DFT results

Compound; Case; Theory; Remark; Result
gaseous Ti(NMe2)3(OEt); -; PBE0-D3(BJ); -; "total dipole moment 0.49 D; energy of the highest-lying occupied molecular orbital -5.88 eV; computed HOMO/LUMO gap, ΔEH-L 5.50 eV; zero-point vibrational energy 826.3 kJ/mol; S° at T = 298 K 615 J/(mol K); wavenumber of the strongest IR-active mode in the harmonic approximation 2968 cm-1"
gaseous Ti(NHMe)(NMe2)3; -; PBE0-D3(BJ); -; "total dipole moment 0.48 D; energy of the highest-lying occupied molecular orbital -5.82 eV; computed HOMO/LUMO gap, ΔEH-L 5.41 eV; zero-point vibrational energy 781.8 kJ/mol; S° at T = 298 K 594 J/(mol K); wavenumber of the strongest IR-active mode in the harmonic approximation 2966 cm-1"
neutral Ti atom interacting with a neutral Ga atom in vacuum; lowest electronic state found, positive when Ga carries the partial positive charge; scalar-relativistic r2SCAN; -; "dipole moment μ at an interatomic distance of 1.2 Å -5.86 D; dipole moment μ at an interatomic distance of 1.3 Å -5.71 D; dipole moment μ at an interatomic distance of 1.4 Å -5.62 D; dipole moment μ at an interatomic distance of 1.5 Å -5.57 D; dipole moment μ at an interatomic distance of 1.6 Å -1.19 D; dipole moment μ at an interatomic distance of 1.8 Å -1.46 D"
an isolated pair of neutral Si and Ir atoms; lowest electronic state found, positive if the Ir end is positive; scalar-relativistic r2SCAN; -; "dipole moment μ at an interatomic distance of 0.25 Å -2.48 D; dipole moment μ at an interatomic distance of 0.3 Å -4.00 D; dipole moment μ at an interatomic distance of 0.35 Å -3.68 D; dipole moment μ at an interatomic distance of 0.4 Å -2.03 D; dipole moment μ at an interatomic distance of 0.45 Å -1.27 D; dipole moment μ at an interatomic distance of 0.5 Å -0.86 D"
gaseous Bi(CF3)3; -; PBE0-D3(BJ); -; "total dipole moment 3.10 D; energy of the highest-lying occupied molecular orbital -8.59 eV; computed HOMO/LUMO gap, ΔEH-L 6.76 eV; zero-point vibrational energy 106.3 kJ/mol; S° at T = 298 K 510 J/(mol K); wavenumber of the strongest IR-active mode in the harmonic approximation 1097 cm-1"
neutral H atom interacting with a neutral Te atom in vacuum; lowest electronic state found, positive when Te carries the partial positive charge; scalar-relativistic r2SCAN; -; "dipole moment μ at an interatomic distance of 0.25 Å -0.13 D; dipole moment μ at an interatomic distance of 0.3 Å -0.14 D; dipole moment μ at an interatomic distance of 0.35 Å -0.16 D; dipole moment μ at an interatomic distance of 0.4 Å -0.20 D; dipole moment μ at an interatomic distance of 0.45 Å -0.28 D; dipole moment μ at an interatomic distance of 0.5 Å -0.39 D"
gaseous MoO2(SiCl2I)I; -; ωB97X-D3(BJ); a species has a lower, rearranged form; magnitude of the dipole moment 1.98 D
neutral Y atom interacting with a neutral Tc atom in vacuum; lowest electronic state found, positive when Tc carries the partial positive charge; scalar-relativistic r2SCAN; -; "dipole moment μ at an interatomic distance of 0.3 Å -1.94 D; dipole moment μ at an interatomic distance of 0.35 Å 2.30 D; dipole moment μ at an interatomic distance of 0.4 Å 1.53 D; dipole moment μ at an interatomic distance of 0.45 Å 0.63 D; dipole moment μ at an interatomic distance of 0.5 Å 0.41 D; dipole moment μ at an interatomic distance of 0.6 Å 0.73 D"
gaseous WO(SiH3)F3; -; ωB97X-D3(BJ); -; magnitude of the dipole moment 1.28 D
gaseous Te(CF3); name: (trifluoromethyl)tellurium; ωB97M-V without VV10//ωB97X-D3(BJ); -; permanent electric dipole moment 1.73 D
gaseous RuH(SiH3)(chd)(CO)2; chd: 1,3-cyclohexadiene; ωB97X-D3(BJ); -; magnitude of the dipole moment 2.84 D
gaseous Fe(dmap)2; dmap: 1-dimethylamino-2-propoxo; PBE0-D3(BJ); a ground state's spin is unsure; "total dipole moment 2.97 D; energy of the highest-lying occupied molecular orbital -5.03 eV; computed HOMO/LUMO gap, ΔEH-L 4.71 eV; zero-point vibrational energy 904.0 kJ/mol; S° at T = 298 K 589 J/(mol K); wavenumber of the strongest IR-active mode in the harmonic approximation 2995 cm-1"
neutral Al atom interacting with a neutral Ca atom in vacuum; lowest electronic state found, positive when Ca carries the partial positive charge; scalar-relativistic r2SCAN; -; "dipole moment μ at an interatomic distance of 1.6 Å 6.64 D; dipole moment μ at an interatomic distance of 1.8 Å 1.22 D; dipole moment μ at an interatomic distance of 2 Å 2.08 D; dipole moment μ at an interatomic distance of 2.2 Å 3.14 D; dipole moment μ at an interatomic distance of 2.4 Å 3.96 D; dipole moment μ at an interatomic distance of 2.6 Å 4.54 D"
gaseous V(SiH3)Cl3; -; PBE0-D3(BJ); -; "total dipole moment 0.78 D; energy of the highest-lying occupied molecular orbital -7.75 eV; computed HOMO/LUMO gap, ΔEH-L 3.77 eV; zero-point vibrational energy 74.7 kJ/mol; S° at T = 298 K 409 J/(mol K); wavenumber of the strongest IR-active mode in the harmonic approximation 825 cm-1"
gaseous Ru(CO)2(PMe3); name: dicarbonyl(trimethylphosphine)ruthenium; ωB97M-V without VV10//ωB97X-D3(BJ); -; permanent electric dipole moment 6.29 D
gaseous Mo(OSiH2OSiH2OSiH2Cl)Cl4; -; ωB97X-D3(BJ); -; magnitude of the dipole moment 3.71 D